Mn<sub>2</sub>K<sub>3</sub>F<sub>7</sub> (I4/mmm)
functional: r2SCAN+U
maximum atomic magnetic moment μ<sub>max</sub>: 4.22 μB
magnetic polarization J: 0.00 T
lowest energy among non-FM spin configurations, referenced to FM: -28 meV per magnetic atom

CoMgO<sub>2</sub> (P4/mmm)
functional: r2SCAN+U
maximum atomic magnetic moment μ<sub>max</sub>: 2.57 μB
magnetic polarization J: 0.00 T
lowest energy among non-FM spin configurations, referenced to FM: -89 meV per magnetic atom

Mo<sub>2</sub>VO<sub>6</sub> (P4<sub>2</sub>/mnm)
functional: r2SCAN+U
maximum atomic magnetic moment μ<sub>max</sub>: 1.13 μB
lowest energy among non-FM spin configurations, referenced to FM: 34.8 meV per magnetic atom

wolframite-type MnMoO4 (P2/c)
functional: r2SCAN+U+rVV10
maximum atomic magnetic moment μ<sub>max</sub>: 4.09 μB
magnetic polarization J: 0.00 T
lowest energy among non-FM spin configurations, referenced to FM: -7 meV per magnetic atom

Sr2Ti6O13 (C2/m)
functional: r2SCAN
maximum atomic magnetic moment μ<sub>max</sub>: 0.26 μB
magnetic polarization J: 0.00 T
lowest energy among non-FM spin configurations, referenced to FM: -21 meV per magnetic atom

V<sub>4</sub>Mn<sub>5</sub>O<sub>12</sub> (C2/c)
functional: r2SCAN+U
remark: the magnetic order is undecided
maximum atomic magnetic moment μ<sub>max</sub>: 4.10 μB
magnetic polarization J: 0.15 T
lowest energy among non-FM spin configurations, referenced to FM: -15 meV per magnetic atom

MnK<sub>4</sub>Br<sub>6</sub> (R-3c)
functional: r2SCAN
maximum atomic magnetic moment μ<sub>max</sub>: 4.53 μB
magnetic polarization J: 0.00 T
lowest energy among non-FM spin configurations, referenced to FM: -1 meV per magnetic atom

Sm2InTe (P4/mmm)
functional: r2SCAN
remark: 4f moments left out
maximum atomic magnetic moment μ<sub>max</sub>: 0.26 μB
magnetic polarization J: 0.00 T
magnitude of the spin polarisation P at the Fermi energy: 0.00 %
lowest energy among non-FM spin configurations, referenced to FM: -10 meV per magnetic atom